revPBE gives CaHfH6 (space group R-3m) a density of states within about 0.2 eV of the Fermi energy of 0.055 states/eV per atom. LDA gives α-molybdenum disilicide (space group I4/mmm) a density of states within about 0.2 eV of the Fermi energy of 0.084 states/eV per atom.